ωB97M-V/C-PCM//B3LYP-D4 run on Si(OSiH3)(SiH3)2-H + H2SO5 reaction in water oxidizing the Si-H bond (cluster model of silicon's native oxide), 3 additional explicit water molecules, 1 M preassociated etchant, single-step oxidation (remark: this method missed its lab check; the change with temperature is unreliable) finished: log10 of the Eyring rate per bond in s⁻¹ (80 °C, 1 mol/L of preassociated etchant) = -7.9, log10 of the Eyring rate per bond in s⁻¹ (130 °C, 1 mol/L of preassociated etchant) = -6.4
PBE0-D3(BJ)/SMD//B3LYP-D4 run on HF2⁻-induced splitting of the Ti–N bond in the oxidized titanium nitride surface model TiF3-NHTi(OH)3 under aqueous conditions, 3 additional explicit waters, etchant concentration 1 mol/L, via initial coordination of the entering group to the metal (remark: this method missed its lab check; the change with temperature is unreliable; the metal has fewer neighbors than in many solids, so may react far more easily than its film; the metal may hold too few waters; ωB97M-V's barriers on metals are below measured ones; forms with a further bridge, which can be much lower, were left out) finished: log10 of the Eyring rate per bond in s⁻¹ (80 °C, 1 mol/L of etchant) = 6.0
ωB97M-V/C-PCM//B3LYP-D4 run on the aqueous cleavage of the Sn-O bond of SnF3-OSi(OH)3 (a cluster model of a silicate of Sn) by HF, 3 further explicit waters, etchant at 1 mol/L, a path on which the metal first binds the new group (remark: this method missed its lab check; the change with temperature is unreliable; the metal has fewer neighbors than in many solids, so may react far more easily than its film; the metal may hold too few waters; ωB97M-V's barriers on metals are below measured ones; forms with a further bridge, which can be much lower, were left out) finished: log10 of the Eyring rate per bond in s⁻¹ (80 °C, 1 mol/L of etchant) = 6.0
PBE0-D3(BJ)/SMD//B3LYP-D4 run on aqueous-phase hydrolysis of the Si-O linkage by H3O⁺ in the Si(OH)2F-OSi(OH)3 cluster representing SiO2, explicit solvation by 4 further H2O, 1 mol dm⁻³ etchant, by an associative mechanism (remark: this method missed its lab check; the change with temperature is unreliable; probably too high, as the hydronium must stay beside the bond) finished: log10 of the Eyring rate per bond in s⁻¹ (80 °C, 1 mol/L of etchant) = 1.5, log10 of the Eyring rate per bond in s⁻¹ (160 °C, 1 mol/L of etchant) = 1.3
ωB97M-V/C-PCM//B3LYP-D4 run on the aqueous cleavage of the Si-O bond of Si(CH3)(OH)2-OSiH3 (a cluster model of a low-k organosilicate) by water (helped by acetic acid), 3 further explicit waters, etchant at 1 mol/L, associative path (remark: this method missed its lab check; the change with temperature is unreliable) finished: log10 of the Eyring rate per bond in s⁻¹ (80 °C, 1 mol/L of etchant) = -3.2
ωB97M-V/C-PCM//B3LYP-D4 run on HO2⁻-induced Si–N scission in Si(CH3)(NH2)2-NHSiH3 (a cluster mimicking SiCN) in aqueous medium via a pathway that preserves the reagent's O–O bond, explicit solvation by 3 further H2O, 1 mol dm⁻³ etchant, by an associative mechanism (remark: this method missed its lab check; the change with temperature is unreliable; ωB97M-V's Si-N barriers are far below those from measured etch rates) finished: log10 of the Eyring rate per bond in s⁻¹ (80 °C, 1 mol/L of etchant) = 0.5
r2SCAN-D4/SMD//B3LYP-D4 run on the aqueous cleavage of the Si-H bond of Si(SiH3)3-H (a cluster model of silicon) by HF2⁻, 4 further explicit waters, etchant at 1 mol/L, associative path (remark: this method missed its lab check; the change with temperature is unreliable) finished: log10 of the Eyring rate per bond in s⁻¹ (80 °C, 1 mol/L of etchant) = -0.3
ωB97M-V/C-PCM//B3LYP-D4 run on OH⁻ attack on the Si-C bond of Si(OH)-CH2 at one corner of cage Si4(CH2)6, the remaining corners capped with H, in water (cluster model of SiC), explicit solvation by 3 further H2O, 1 mol dm⁻³ etchant, by an associative mechanism (remark: this method missed its lab check; the change with temperature is unreliable) finished: log10 of the Eyring rate per bond in s⁻¹ (80 °C, 1 mol/L of etchant) = -6.7
LC-ωPBE-D3(BJ)/SMD//B3LYP-D4 run on the aqueous cleavage of the Ga-N bond of GaF2(H2O)-NHGa(OH)2(H2O) (a cluster model of GaN) by H2O2 (keeping its O-O bond), 3 further explicit waters, etchant at 1 mol/L, a path on which the metal first binds the new group (remark: this method missed its lab check; the change with temperature is unreliable; the metal has fewer neighbors than in many solids, so may react far more easily than its film; the metal may hold too few waters; ωB97M-V's barriers on metals are below measured ones; forms with a further bridge, which can be much lower, were left out) finished: log10 of the Eyring rate per bond in s⁻¹ (80 °C, 1 mol/L of etchant) = -0.9
ωB97M-V/C-PCM//B3LYP-D4 run on the aqueous cleavage of the Si-N bond of SiF3-NHBH2 (a cluster model of SiBN) by OH⁻, 3 further explicit waters, etchant at 1 mol/L, associative path (remark: this method missed its lab check; the change with temperature is unreliable; ωB97M-V's Si-N barriers are far below those from measured etch rates) finished: log10 of the Eyring rate per bond in s⁻¹ (80 °C, 1 mol/L of etchant) = -1.9
PBE0-D3(BJ)/SMD//B3LYP-D4 run on the aqueous cleavage of the Si-N bond of SiF3-NHSi(NH2)3 (a cluster model of silicon nitride) by HF with H3O⁺, 3 further explicit waters, etchant at 1 mol/L, its parts already together, associative path (remark: this method missed its lab check; the change with temperature is unreliable; ωB97M-V's Si-N barriers are far below those from measured etch rates) finished: log10 of the Eyring rate per bond in s⁻¹ (80 °C, 1 mol/L of preassociated etchant) = 7.5
r2SCAN-D4/SMD//B3LYP-D4 run on In(OH)2(H2O)–PH2 + H2O (aqueous In–P cleavage, InP cluster model), hydrolysis in pure water, 4 additional explicit water molecules (remark: this method missed its lab check; the change with temperature is unreliable; the metal has fewer neighbors than in many solids, so may react far more easily than its film; the metal may hold too few waters; ωB97M-V's barriers on metals are below measured ones) finished: log10 of the Eyring rate per bond in s⁻¹ (80 °C, in pure water) = 0.3, log10 of the Eyring rate per bond in s⁻¹ (160 °C, in pure water) = 1.7